Computed values

Crystal; Symmetry; Case; Theory; Remark; Result; experiment
Ga2Al2P3As; Cm; +1% uniaxial strain along [001]; HSE06@PBE; -; computed band gap 1.89 eV; -
MoSe₄Te₄Ti₃; P3m1, #156; on the lattice of W3MoSe4Te4; rev-vdW-DF2; -; "mean distance to the nearest neighbour 2.631 Å; mean distance from the Ti site to its 6 nearest neighbours 2.656 Å"; -
CaF2; Fm-3m; -; MACE-MPA-0 (machine-learned potential); -; lowest optical phonon at the zone centre (negative if imaginary) 209.6 cm⁻¹; -
AlAs₂In₂Sb; Imm2, #44; -; PET-OMat-S (machine-learned potential); -; "shear modulus (Hill average) 25.90 GPa; Young's modulus (Hill average) 65.97 GPa; Poisson's ratio (Hill average) 0.273; Vickers hardness (empirical estimate) 3.911 GPa; longitudinal speed of sound in a polycrystal 4.106 km/s; transverse speed of sound in a polycrystal 2.293 km/s"; -
calcium magnesium silicide (CaMgSi); P4/nmm, #129; on the lattice of BaMgSi; PBEsol; -; "elastic constant C44 24.71 GPa; Poisson's ratio (Hill average) 0.126; longitudinal speed of sound in a polycrystal 5.173 km/s; transverse speed of sound in a polycrystal 3.383 km/s; elastic Debye temperature 366.9 K"; -
Co₂IrNi; R3̄m, #166; -; PBE; not the ground state; "density 12.57 g/cm³; mean distance to the nearest neighbour 2.521 Å; lattice constant a 2.610 Å; lattice constant c 24.79 Å; mean distance from the Ir site to its 12 nearest neighbours 2.616 Å"; -
BaF₆Te; Fdd2, #43; -1% uniaxial strain along [010]; optB88-vdW; doubtful; hole mass (harmonic mean over directions) 5.789 m_e; -
BrCl₂Cs₃; Immm, #71; -2.4% uniaxial strain along [100]; PET-MAD-S 1.6 (machine-learned potential); -; "energy relative to the unstrained cell 0.891 meV/atom; uniaxial stress, positive in tension -0.262 GPa"; -
ordered Mg₀.₂₅Hg₀.₇₅Se₀.₂₅Te₀.₇₅; P4/mmm, #123; -; SCAN; -; density of states within about 0.2 eV of the Fermi level 0.417 states/eV per atom; -
Pb5Ge11; P3m1; +1% biaxial strain in the (0001) plane; r2SCAN; -; "energy relative to the unstrained cell 1.627 meV/atom; mean in-plane stress, positive in tension 1.052 GPa"; -
BiVSe4; Cm; -; PBE+D3(BJ); -; energy of formation -0.31 eV/atom; -
N₃Na₃W; Cc, #9; +1.5% biaxial strain in the (010) plane, other dimensions held; PBE; doubtful; hole mass (harmonic mean over directions) 3.391 m_e; -
LaNaO₄V; I4mm, #107; -; PET-OMat-S (machine-learned potential); without LO-TO splitting; top optical phonon 685 cm-1; -
zirconium diselenide (ZrSe₂); -; 2D sheet; r2SCAN; -; electron affinity 5.15 eV; -
B2 ruthenium aluminide; -; at 6 GPa; LDA; without LO-TO splitting; top optical phonon 341 cm-1; -
InN₅Y₄; R3̄m, #166; -; PBEsol; -; volume 13.9 Å³/atom; -
ordered In₀.₅Ga₀.₅N; Pmc2₁, #26; -1.5% uniaxial strain along [001]; PBE; -; "lattice constant a 3.390 Å; lattice constant b 5.931 Å; lattice constant c 5.426 Å; density 6.471 g/cm³; mean distance to the nearest neighbour 2.017 Å; shortest distance from In to its first shell of neighbours 2.146 Å"; -
As₁₂CrIr₂LaMn; P1̄, #2; -; PBE; -; "density of states within about 0.4 eV of the Fermi level 0.248 states/eV per atom; largest spin moment on one atom 1.879 μB"; -
rock-salt gallium(III) arsenide; Fm3̄m, #225; -; r2SCAN; -; bulk modulus 83 GPa; GaAs (phase not stated): bulk modulus = 75.5 GPa (298 K, cubic, from single-crystal elastic constants)
ordered Mg₀.₂Zn₀.₈O; R3m, #160; -; rigid-ion Morse (force field); -; volume 11.7 Å³/atom; -
ordered Ca₀.₅Ba₀.₅ZrO₃; P4mm, #99; -; PBE; -; volume 14.8 Å³/atom; -
BeP₂SSc₂; P6̄m2, #187; at 1.5 GPa; r2SCAN; -; change in volume -2.096 %; -
SeSnTe; -; 2D sheet; HSE06; doubtful: this k-mesh is coarse for a metal; work function 5.11 eV; -
Ag2CoSn; Pm; -; MACE-MPA-0 (machine-learned potential); -; energy of formation 0.17 eV/atom; -